Ru(0001), with a quarter layer of O in hcp hollows (2×2), Br atom (bonded to Ti, and to Ru of the surface) of intact adsorbed TiBr4, coverage 0.99 per nm² by r2SCAN on r2SCAN+rVV10 geometries (remark: partly dissociated, with a bond stretched by over 18%; at best metastable, as a reacted form is lower; a bond of the surface opens) => Bader effective charge of bromine in the ground state -0.47 e, atoms-in-molecules (AIM) charge on Br with the core vacancy present and its charge counted 0.03 e, increase in the adsorbate's Bader electron population with the core hole (an overestimate of the charge transfer) 0.67